DFT results

With DFT-PBEsol, we obtain for Ti2TaV3C4 (P-3m1, no. 164) a lowest optical phonon at the zone centre (negative if imaginary) of -69.66 cm⁻¹.

With SevenNet-0 (machine-learned potential), we obtain for TaMoSi2C4 (P3m1) a lowest optical phonon at the zone centre (negative if imaginary) of 33.74 cm⁻¹.

Calculations on Ca3Ag2In (P4/mmm, no. 123) with HISS yield a lowest optical phonon at the zone centre (negative if imaginary) of 57.68 cm⁻¹.

With DFT-PBEsol, we obtain for FePd4Pt4 (C2/m) a lowest optical phonon at the zone centre (negative if imaginary) of 77.25 cm⁻¹.